* ZrTiCu2Sn4 in P4mm: r²SCAN Ti quadrupolar coupling constant C$_{Q}$ (absolute value) 11.1 MHz, max. NQR freq. (Ti) 2.38 MHz, V$_{zz}$(Cu) 0.27 ×10²¹ V/m², η of the EFG at Cu 0.14, Cu quadrupolar coupling constant C$_{Q}$ (absolute value) 1.46 MHz, max. NQR freq. (Cu) 0.731 MHz
* tetragonal Co$_{7}$Fe in P4/mmm: r²SCAN unscreened Drude plasma energy 7.33 eV, minimum Drude plasma frequency over polarization directions 7.21 eV, lowest bulk plasmon energy 12.05 eV, localised surface plasmon Q factor (−ε$_{1}$/ε$_{2}$) for 633 nm light 0.36, α$_{s}$ (opaque sample) 31 %, T$_{vis}$ of a 10 nm film 21 %
* triclinic NaP$_{2}$S$_{6}$Y in P-1: HSE06 theoretical minimum direct band gap 3.61 eV, theoretical band gap in the presence of spin-orbit coupling 3.57 eV
* Cs2KNiF6 in I4/mmm: r²SCAN+U Curie-Weiss temperature θ$_{CW}$ 0.42 K